Simulation summary

Bi4Ru3IrO14 (R-3m) | r2SCAN | shear modulus μ 90 GPa | modulus of elasticity 233 GPa
CaGa2O4 (Fd-3m) | r2SCAN | shear modulus μ 42 GPa | modulus of elasticity 116 GPa
KRuO3 (Pm-3m) | r2SCAN | shear modulus μ 115 GPa | modulus of elasticity 288 GPa
Na4Ca4Mn8Sn3Sb5 (P4mm) | r2SCAN | shear modulus μ 25 GPa | modulus of elasticity 62 GPa
Pd3SnO8 (C2/m) | r2SCAN | shear modulus μ 25 GPa | modulus of elasticity 65 GPa
Ba3Cr2MoO9 (P63/mmc) | r2SCAN+U | shear modulus μ 85 GPa | modulus of elasticity 213 GPa
LiSb3Te2 (P-3m1) | r2SCAN+rVV10 | shear modulus μ 27 GPa | modulus of elasticity 67 GPa
PbGeTe2 (R3m) | r2SCAN+rVV10 | shear modulus μ 21 GPa | modulus of elasticity 52 GPa
ScNiIn (P-62m) | LDA | shear modulus μ 43 GPa | modulus of elasticity 115 GPa
NaY4BiTe4 (R-3m) | r2SCAN | shear modulus μ 26 GPa | modulus of elasticity 66 GPa
V4Re3Os (Im-3m) | PBEsol | shear modulus μ 158 GPa | modulus of elasticity 405 GPa
HfTa2Te2 (I4mm) | r2SCAN+rVV10 | shear modulus μ 37 GPa | modulus of elasticity 92 GPa
Mn2TiO6 (P1) | r2SCAN | shear modulus μ 79 GPa | modulus of elasticity 206 GPa
K2TlBi (Fm-3m) | r2SCAN+rVV10 | shear modulus μ 12 GPa | modulus of elasticity 30 GPa
smirnite (Bi2O2(TeO3)) | r2SCAN+rVV10 | shear modulus μ 31 GPa | modulus of elasticity 77 GPa
Pa2Fe3Co (Pmna) | r2SCAN | shear modulus μ 39 GPa | modulus of elasticity 108 GPa
Rb3BaBi4O12 (P4/mmm) | r2SCAN+rVV10 | shear modulus μ 83 GPa | modulus of elasticity 203 GPa
Ta2WFe (Fm-3m) | r2SCAN | shear modulus μ 94 GPa | modulus of elasticity 246 GPa
Mg5Mo4Re2O24 (P-1) | r2SCAN | shear modulus μ 11 GPa | modulus of elasticity 26 GPa
TeSe5 (P1) | r2SCAN+rVV10 | shear modulus μ 10 GPa | modulus of elasticity 25 GPa
FeRh15O24 (P1) | r2SCAN+U | shear modulus μ 113 GPa | modulus of elasticity 295 GPa
Tc2Os3C (P-3m1) | r2SCAN | shear modulus μ 253 GPa | modulus of elasticity 626 GPa
HfZr2Ta2O11 (Pnma) | r2SCAN | shear modulus μ 86 GPa | modulus of elasticity 229 GPa
HfSeS2 (P21/m) | r2SCAN+rVV10 | shear modulus μ 28 GPa | modulus of elasticity 70 GPa
LuCuAsO (P4/nmm) | r2SCAN | shear modulus μ 35 GPa | modulus of elasticity 92 GPa
BeSb2 (P41212) | r2SCAN | shear modulus μ 34 GPa | modulus of elasticity 83 GPa
MoF3 (Pm-3m) | r2SCAN+U | shear modulus μ 37 GPa | modulus of elasticity 100 GPa
SrRh2O4 (Pnma) | r2SCAN | shear modulus μ 87 GPa | modulus of elasticity 227 GPa
Ba3Ta4O12 (Im-3m) | r2SCAN | shear modulus μ 121 GPa | modulus of elasticity 302 GPa
Mg2Re2Te5 (R-3) | r2SCAN | shear modulus μ 10 GPa | modulus of elasticity 25 GPa
CoZnIn2 (P42/mnm) | r2SCAN | shear modulus μ 51 GPa | modulus of elasticity 129 GPa
Ge24Se5 (Imm2) | r2SCAN | shear modulus μ 21 GPa | modulus of elasticity 54 GPa